Crystal & Symmetry & Case & Functional & Remark & Result & measured \\
\hline
chalcopyrite magnesium germanium phosphide & - & - & HSEsol & - & calculated widest gap near the Fermi level 1.943 eV; calculated gap between filled and empty levels 1.943 eV & MgGeP2 (sphalerite, F-43m): band gap 2.0 eV \\
N6 Ti1 Zr5 & No. 174 & - & PBEsol & - & density of states within about 0.4 eV of the Fermi level 0.556 states/eV per atom; energy of mixing from TiN and ZrN in the P-62m structure 25.99 meV/atom & - \\
Cu6 Pt5 Zn1 & No. 71 & V$_{\mathrm{Pt}}^{0}$ center (site 2 of 3), cell size N$_{atoms}$ = 36 & PBEsol & doubtful: the average over energy may be far from the value at the Fermi level itself, and can even change the other way & density of states within about 0.4 eV of the Fermi level 0.628 states/eV per atom & - \\
Al3 La2 Mg1 Pt2 (010) surface & No. 8 & 10.8 Å thin film & PBEsol & - & work function 3.71 eV & - \\
dysprosium dihydride (DyH$_{2}$) & No. 225 & (110) facet, 3.7 Å thin film & PBEsol & - & net moment 1.65 μB/atom & - \\
Cd1 Hg4 Te5 & No. 82 & Te$_{\mathrm{i}}^{0}$ center, 30-site supercell, all Δμ = 0 relative to the elemental phases & LDA & doubtful: it includes the strain energy of another functional's geometry & defect formation energy 1.31 eV & - \\
Ba1 Bi1 O6 Pt1 & No. 149 & O$_{\mathrm{i}}^{0}$ center, 27-site supercell, all Δμ = 0 relative to the elemental phases & SevenNet-l3i5 (machine-learned potential) & - & defect formation energy 0.83 eV & - \\
Ge & P42/mnm & - & PBEsol & - & calculated widest gap near the Fermi level 0.843 eV; calculated gap between filled and empty levels 0.843 eV & - \\
stishovite (silicon dioxide) & - & (100) facet, 8.4 Å thin film & r2SCAN+D3(BJ) & - & ionization energy 9.09 eV & SiO2 (amorphous): ionisation energy 9.4 eV \\
LuScS2Br2 & - & sheet & HSE06 & - & electron affinity 4.08 eV & - \\
Mo1 Nb1 Se6 W1 & No. 8 & - & TM & - & density of states within about 0.4 eV of the Fermi level 0.383 states/eV per atom & - \\
thortveitite-type scandium pyrogermanate & - & Te$_{\mathrm{Ge}}$ center, 1-in-6 replacement & MS1 & doubtful: it includes the strain energy of another functional's geometry & substitution energy 3.90 eV & - \\
Al1 Mn1 Pt1 Ti1 & No. 216 & Ta$_{\mathrm{Ti}}$ center, 1-in-8 replacement & SevenNet-0 (machine-learned potential) & - & substitution energy 0.65 eV & - \\
Y3RuAl3Sn2 & P-62m & - & HSE03 & - & density of states within about 0.2 eV of the Fermi level 0.247 states/eV per atom & - \\
Al1 Cr1 Pt2 & No. 123 & - & HSE06 & - & elastic constant C13 156.2 GPa; elastic constant C33 269.7 GPa; elastic constant C44 93.38 GPa; largest spin moment on one atom 3.730 μB; Poisson's ratio (Hill average) 0.315 & - \\
Cr1 Mg3 N4 & No. 12 & - & r²SCAN & - & volume 11.6 Å³/atom & - \\